monoclinic TeCrO₆ (Pm) was studied in r2SCAN+rVV10 (remark: doubtful), where its hole effective mass mh* harmonically averaged over directions equals 5.339 m₀.
orthorhombic AlBN₂ (Pmma) (at 4.5 GPa) was studied in LDA, where its hole effective mass mh* harmonically averaged over directions equals 1.416 m₀.
beta-Sn3N4 (P63/m) was studied in LAK (remark: doubtful), where its hole effective mass mh* harmonically averaged over directions equals 2.352 m₀.
Within r2SCAN, rhombohedral Mg₅STe₄ (R3m) is found to have a hole effective mass mh* harmonically averaged over directions of 0.542 m₀.
ZrGeSiO6 (P2) was studied in PBE (remark: doubtful), where its hole effective mass mh* harmonically averaged over directions equals 2.646 m₀.
HgPNI2 (Amm2) (at 2 GPa) was studied in rev-vdW-DF2, where its hole effective mass mh* harmonically averaged over directions equals 0.819 m₀.
orthorhombic YSc₂Ga₂N₅ (Imm2) was studied in PW91, where its hole effective mass mh* harmonically averaged over directions equals 0.412 m₀.
tetragonal CuH₂N (I4̄) (at 2 GPa) was studied in r2SCAN, where its hole effective mass mh* harmonically averaged over directions equals 2.638 m₀.